Computed values

Cs2KGa3F12 [#166] by DFT-r2SCAN => electric field gradient V_zz at Cs -4.35 ×10²¹ V/m², EFG asymmetry (Cs) 0.00, Cs quadrupolar coupling constant C_Q (absolute value) 0.361 MHz, highest Cs NQR frequency 0.077 MHz, electric field gradient V_zz at K 1.79 ×10²¹ V/m², EFG asymmetry (K) 0.00
K2NaInAs2 [#72] by r2SCAN+rVV10 => electric field gradient V_zz at K -1.13 ×10²¹ V/m², EFG asymmetry (K) 0.14, K quadrupolar coupling constant C_Q (absolute value) 1.64 MHz, highest K NQR frequency 0.824 MHz, electric field gradient V_zz at Na 0.71 ×10²¹ V/m², EFG asymmetry (Na) 0.14
Ti3C2Sb [#194] by DFT-r2SCAN => electric field gradient V_zz at C 0.35 ×10²¹ V/m², EFG asymmetry (C) 0.00, electric field gradient V_zz at Sb -26.6 ×10²¹ V/m², EFG asymmetry (Sb) 0.00, Sb quadrupolar coupling constant C_Q (absolute value) 349 MHz, highest Sb NQR frequency 105 MHz
Sr3AgGa2 [Cmmm] by DFT-r2SCAN => electric field gradient V_zz at Ag -1.20 ×10²¹ V/m², EFG asymmetry (Ag) 0.15, electric field gradient V_zz at Ga -0.71 ×10²¹ V/m², EFG asymmetry (Ga) 0.65, Ga quadrupolar coupling constant C_Q (absolute value) 2.96 MHz, highest Ga NQR frequency 1.58 MHz
SrMgPdGa [#160] by DFT-r2SCAN => electric field gradient V_zz at Ga 4.21 ×10²¹ V/m², EFG asymmetry (Ga) 0.00, Ga quadrupolar coupling constant C_Q (absolute value) 17.4 MHz, highest Ga NQR frequency 8.69 MHz
Sb(TeO3)Cl [#62] by r2SCAN+rVV10 => electric field gradient V_zz at Sb -34.6 ×10²¹ V/m², EFG asymmetry (Sb) 0.04, Sb quadrupolar coupling constant C_Q (absolute value) 455 MHz, highest Sb NQR frequency 136 MHz, electric field gradient V_zz at Te -48.4 ×10²¹ V/m², EFG asymmetry (Te) 0.09
La2NiGa10 [#139] by DFT-r2SCAN => electric field gradient V_zz at La 3.73 ×10²¹ V/m², EFG asymmetry (La) 0.00, La quadrupolar coupling constant C_Q (absolute value) 18.6 MHz, highest La NQR frequency 3.98 MHz, electric field gradient V_zz at Ni -1.56 ×10²¹ V/m², EFG asymmetry (Ni) 0.00
Mg2Pt4Zn3 [#12] by DFT-r2SCAN => electric field gradient V_zz at Mg 1.38 ×10²¹ V/m², EFG asymmetry (Mg) 0.44, Mg quadrupolar coupling constant C_Q (absolute value) 6.63 MHz, highest Mg NQR frequency 1.92 MHz